First-principles data

## an O vacancy with 2 N in place of 2 O beside it near the interface of amorphous HfO2 on amorphous InGaZn4O7, 0.2 Å into the amorphous HfO2 from interface 1
TASK results
remark: one site in one model; a metastable level in HSE06; the glass itself may hold the carrier; the defect moves or rebonds away from this site; the same calculation in HSE06 missed its lab check
transition level above valence band of amorphous InGaZn4O7 (+4/+3): 1.71 eV
transition level above valence band of amorphous InGaZn4O7 (+3/+2): 1.38 eV
transition level above valence band of amorphous InGaZn4O7 (+2/+1): 1.30 eV

## an O vacancy with 2 N in place of 2 O beside it near the interface of amorphous Al2O3 on amorphous InGaZn4O7, 0.1 Å into the amorphous Al2O3 from interface 1
DFT-r2SCAN results
remark: one site in one model; a lower electronic state wasn't relaxed; the defect moves or rebonds away from this site; includes a wider rearrangement of the stack; the same calculation in HSE06 missed its lab check
transition level above valence band of amorphous InGaZn4O7 (+4/+3): 0.49 eV